PBEsol run on YAlN2 (C2) finished: mean distance from the Y site to its 3 nearest neighbours = 2.220 Å